DFT results

## orthorhombic Hf6Co4Cu5Au intermetallic [Amm2], -2.4% uniaxial strain along [001]
DFT-r2SCAN results
first-shell Hf bond distance (max.): 2.603 Å
average transverse strain: 0.827 %

## tetragonal Ir5CuAl4 intermetallic [P4/mmm], -1.5% biaxial strain in the (001) plane
DFT-PBEsol results
N(E) within ~0.2 eV of EF: 0.294 states/eV per atom
energy relative to the unstrained structure: 7.879 meV per atom
average in-plane stress (tensile positive): -6.231 GPa

## tetragonal Ir2Ni2Cu2AlGa5 [I4mm], at 8 GPa
PET-OMAD-S (machine-learned potential) results
volume per atom: 12.3 Å^3/atom

## trigonal Ga7AlTe3Se5 [P3m1], +0.75% biaxial strain in the (0001) plane
r²SCAN+D3(BJ) results
volume per atom: 27.0 Å^3/atom

## tetragonal Nb2TiMo intermetallic [P4/mmm], +0.5% uniaxial strain along [001]
DFT-r2SCAN results
N(E) within ~0.2 eV of EF: 1.264 states/eV per atom
mean Fermi velocity ⟨vF⟩: 3.993 10⁵ m/s
energy relative to the unstrained structure: -0.013 meV per atom
uniaxial stress (tension positive): 0.809 GPa

## tetragonal hafnium zirconium oxide HfZr3O8 [I-42m], +1.5% biaxial strain in the (100) plane, other dimensions held
DFT-HSE06 results
R at 589 nm: 13.59 %
n(589 nm): 2.167
k (589 nm): 0.000
n(193 nm): 2.956

## tetragonal Ta2Nb3 intermetallic [I4/mmm]
DFT-r2SCAN results
N(E) within ~0.2 eV of EF: 1.419 states/eV per atom
polycrystalline shear modulus in the Voigt-Reuss-Hill approximation: 46.37 GPa
Young's modulus E in the Hill approximation: 128.5 GPa
C11: 265.5 GPa
C12: 145.2 GPa
C13: 147.0 GPa

## Sn4STe3 [R3m], on the lattice of Ge4STe3
DFT-PBEsol results
C11: 107.6 GPa
C12: 50.10 GPa
C13: 81.43 GPa
C33: 77.57 GPa
C44: 72.86 GPa